First-principles data

[HSE06 on r2SCAN geometries] low-density a-InGaZnO4 (ρ = 4.75 g/cm³), H atom (neighbours Ga at 1.69 Å (which has 3 O), In at 2.12 Å (5 O); nearest O at 2.64 and 2.79 Å) at an O vacancy holding two H (charge +2; as one H on metal and a hydroxyl; the missing O was bonded to 2 In, 1 Ga and 1 Zn; nearest metals Ga at 1.9 Å, In at 2.2 Å, In at 2.6 Å, Zn at 2.6 Å and Zn at 3.5 Å) (remark: such values missed their lab check, which had only other elements; a learned potential made the glass): ²H C_Q = 0.046 MHz, electric field gradient asymmetry parameter = 0.52